Simulation summary

We ran vdW-DF3-opt1 on ScInWO6 (P-31c) (remark: doubtful) and found that its hole mass (harmonic mean over directions) is 1.455 m_e.
When BiSrBS4 (No. 12) is calculated with r2SCAN+D3(BJ)-ATM, the hole mass (harmonic mean over directions) is 0.645 m_e.
When Tl2Al3P3S3 (No. 6) is calculated with optB88-vdW, the hole mass (harmonic mean over directions) is 1.186 m_e.
We ran PBEsol on Ga5NP4 (No. 82) and found that its hole mass (harmonic mean over directions) is 0.249 m_e, its shear modulus (Hill average) is 58.80 GPa, its Young's modulus (Hill average) is 147.0 GPa, its elastic constant C11 is 164.4 GPa and its elastic constant C12 is 57.78 GPa.
We ran r2SCAN on TaScO4 (No. 141) and found that its hole mass (harmonic mean over directions) is 1.799 m_e.
We ran HLE17 on Zn5S4Se (No. 82) and found that its hole mass (harmonic mean over directions) is 0.482 m_e.
We ran TASK on Zn4STe3 (No. 8) and found that its hole mass (harmonic mean over directions) is 0.301 m_e.
We ran WC on GaAgGeSe4 (No. 82) and found that its hole mass (harmonic mean over directions) is 0.234 m_e, its shear modulus (Hill average) is 18.87 GPa, its Young's modulus (Hill average) is 48.38 GPa, its elastic constant C11 is 50.23 GPa and its elastic constant C12 is 25.12 GPa.
When Y4Te3SeS3 (No. 5) is calculated with TM (remark: doubtful), the hole mass (harmonic mean over directions) is 0.639 m_e.
We ran TM on AlGaSe5 (I-4) (remark: doubtful) and found that its hole mass (harmonic mean over directions) is 0.568 m_e.
We ran PBEsol on In2ScYN4 (No. 166) and found that its hole mass (harmonic mean over directions) is 0.609 m_e, its shear modulus (Hill average) is 95.73 GPa, its Young's modulus (Hill average) is 244.6 GPa, its elastic constant C11 is 351.3 GPa and its elastic constant C12 is 114.1 GPa.
We ran r2SCAN on InGaF4 (No. 15) and found that its hole mass (harmonic mean over directions) is 0.958 m_e.
When Tl3LiFr2Cl6 (No. 38) is calculated with r2SCAN, the hole mass (harmonic mean over directions) is 0.862 m_e.
We ran r2SCAN+SOC on Sc2MoN4 (Fddd) and found that its hole mass (harmonic mean over directions) is 0.913 m_e.
We ran r2SCAN on GaAlIn2Te6 (No. 1) and found that its hole mass (harmonic mean over directions) is 0.312 m_e, its shear modulus (Hill average) is 14.48 GPa, its Young's modulus (Hill average) is 36.15 GPa, its Poisson's ratio (Hill average) is 0.248 and its longitudinal speed of sound in a polycrystal is 2.879 km/s.
We ran PBEsol on Ga5In2N7 (No. 119) and found that its hole mass (harmonic mean over directions) is 0.247 m_e, its shear modulus (Hill average) is 84.89 GPa, its Young's modulus (Hill average) is 218.4 GPa, its elastic constant C11 is 312.1 GPa and its elastic constant C12 is 59.93 GPa.
When CsKH2 (R3m) is calculated with PBEsol, the hole mass (harmonic mean over directions) is 0.777 m_e, the shear modulus (Hill average) is 8.02 GPa, the Young's modulus (Hill average) is 19.73 GPa, the elastic constant C11 is 22.24 GPa and the elastic constant C12 is 8.32 GPa.
When CsSbSTe (R3m) is calculated with GAM, the hole mass (harmonic mean over directions) is 0.771 m_e.
We ran PBEsol on BeCN2 (No. 119) (remark: doubtful) and found that its hole mass (harmonic mean over directions) is 0.749 m_e.
We ran r2SCAN on IrZrLiGe (No. 216) and found that its hole mass (harmonic mean over directions) is 0.621 m_e.
We ran TASK on KFrCl2 (No. 166) (remark: doubtful) and found that its hole mass (harmonic mean over directions) is 2.105 m_e.
When AlAuS2 (No. 194) is calculated with WC, the hole mass (harmonic mean over directions) is 0.619 m_e.
We ran rMS-RPBEl on Cs2PoCl6 (No. 225) and found that its hole mass (harmonic mean over directions) is 5.005 m_e.
We ran PBEsol on MgNaBO3 (No. 2) (remark: doubtful) and found that its hole mass (harmonic mean over directions) is 3.945 m_e.